ZnSeO3·H2O (P21/c) was studied in r²SCAN+rVV10 and r²SCAN, where its electron polaron effective mass equals 17 m₀.